Calculated properties

formula, symmetry, system, method, remark, substitutional energy [eV]
Ga2Mg3Si3N8, No. 81, "aluminum substitutional on gallium (Al_Ga) (site 1 of 2), 1 in 4", r²SCAN, -, -2.02
magnesium tetraboride, No. 62, "tantalum substitutional on magnesium (Ta_Mg), 1 in 8", PET-OMat-S (machine-learned potential), doubtful: the cell isn't fully relaxed, 1.06
Cr5B2P, No. 69, "antimony substitutional on chromium (Sb_Cr) (9-fold site), 1 in 20", PBEsol, -, 4.91
GaIr2Sr2Ge, No. 99, "zinc substitutional on germanium (Zn_Ge), 1 in 4", OFR2, doubtful: it includes the strain energy of another functional's geometry, 1.00